Simulation summary

1. (11-20) Ru2Ni surface [P-3m1], thickness t = 5.3 Å: PBEsol density of states within about 0.2 eV of the Fermi level 1.435 states/eV per atom